DFT results

According to TPSS, CdGe3I8 (R-3m, rhombohedral) has an effective mass of electrons of 0.34 m_0. According to r²SCAN, Nb2WSi6 (C222) has a ΔHf of -0.44 eV/atom. At the HSE06 level, YRuAl2 (Cmcm) (on the lattice of YCoAl2) shows a calculated energy gap of 0.00 eV. According to HSE12, cubic Laves phase Cr2Ti has a D(E) averaged from about 0.2 eV below to about 0.2 eV above EF of 0.286 states/eV per atom.